crystal  space group  case  theory  result
Al2Ge2O7  P1, no. 1  (010) facet  PBEsol  γ_surf 1.1 J/m2
ThVO4 (thorium vanadium oxide)  I4_1/a, no. 88  (112) facet  r2SCAN  γ_surf 0.9 J/m2
Ti2Ga2N (titanium gallium nitride)  R-3m, no. 166  -  r2SCAN  enthalpy of formation -1.0 eV per atom
Bi4Se5 (bismuth selenide)  C2/m, no. 12  -  r2SCAN+rVV10  V/N 30 Å^3/atom